Simulation summary

| Crystal | Symmetry | Functional | Volume [Å³/atom] |
|---|---|---|---|
| NaGaNb(PO₄)₃ | R3c | DFT (r2SCAN) | 12.9 |
| Sr₂Pd₆Si | R-3m | DFT (r2SCAN) | 18.6 |
| BaCd₂F₆ | P-31m | DFT (r2SCAN) | 18.2 |
| AgFe₂GaTe₄ | I-42m | r2SCAN+rVV10 | 28.7 |
| DyScSb | P4/nmm | r2SCAN+rVV10 | 25.2 |
| C₁₂H₁₆Cl₂CuN₄O₄ | P2₁/c | r2SCAN+rVV10 | 9.8 |
| Pd₄AlGe | Pmc2₁ | DFT (r2SCAN) | 14.7 |
| Sc₅Ni₄Pt | P4/mmm | DFT (r2SCAN) | 16.0 |
| Mg₄In | I4/m | DFT (r2SCAN) | 22.5 |
| Y₂Sc₂CBr₄Cl | C2/m | r2SCAN+rVV10 | 23.6 |
| Sr2Ag4SnGe3 | P-4m2 | DFT (r2SCAN) | 22.6 |
| Ba2CaZn3F12 | R-3m | DFT (r2SCAN) | 14.3 |